First-principles data

rhodium iridium zinc silicide RhIrZn4Si2 (P-6m2) by r²SCAN → electric field gradient V_zz at Rh -2.16 ×10²¹ V/m², Rh quadrupolar asymmetry parameter η_Q 0.00
C13H10CuN2O4 (P21) by r²SCAN+rVV10 → electric field gradient V_zz at Cu -17.6 ×10²¹ V/m², Cu quadrupolar asymmetry parameter η_Q 0.21, Cu quadrupolar coupling magnitude 93.7 MHz, maximum copper nuclear quadrupole resonance (NQR) frequency 47.2 MHz